Calculated properties

Formula & Symmetry & System & Theory & Remark & Formation energy [eV per atom] & measured \\
\hline
GeSiO$_{4}$ & P321, trigonal & - & MS2 & doubtful: it includes the strain energy of another functional's geometry & -2.11 & - \\
NiTiSi & P$\bar{6}$2m, hexagonal & - & MACE-MPA-0 (machine-learned potential) & doubtful: it relaxed to a cell whose proportions differ from the given one's by over 8% & -0.69 & - \\
MoTiHfN$_{3}$ & Pm, monoclinic & - & r2SCAN & - & -1.46 & - \\
Hf2TiN3 & Immm & - & rev-vdW-DF2 & doubtful: it includes the strain energy of another functional's geometry & -1.99 & - \\
Sn$_{6}$ZnMgO$_{8}$ & - & sheet & PBE & doubtful: it includes the strain energy of another functional's geometry & -1.33 & - \\
Pd$_{6}$SiGe$_{2}$ & P3, trigonal & - & AM05 & - & -0.65 & - \\
clinopyroxene magnesium metagermanate & C2/c, monoclinic & - & PBE+D3(BJ) & doubtful: it includes the strain energy of another functional's geometry & -2.12 & MgGeO3 (phase not stated): formation enthalpy = -1208.3 kJ/mol (298 K) \\
lutetium fluoride (LuF$_{3}$) & P$\bar{3}$c1, trigonal & - & PBE & - & -3.92 & LuF3 (orthorhombic, Pnma): formation enthalpy = -1681.1 kJ/mol (298 K) \\
ZrHf$_{3}$N$_{4}$ & R$\bar{3}$m, rhombohedral & - & LDA & doubtful: it includes the strain energy of another functional's geometry & -2.39 & - \\
Zr$_{2}$HfN$_{3}$ & I4/mmm, tetragonal & - & SevenNet-l3i5 (machine-learned potential) & - & -1.75 & - \\
InGaSe2 & R3m & sheet, 1 layer & MACE-MPA-0+D3(BJ) (machine-learned potential) & - & -0.47 & - \\
NbZrSr$_{2}$O$_{6}$ & P4/m, tetragonal & - & PBE & doubtful: it includes the strain energy of another functional's geometry & -3.03 & - \\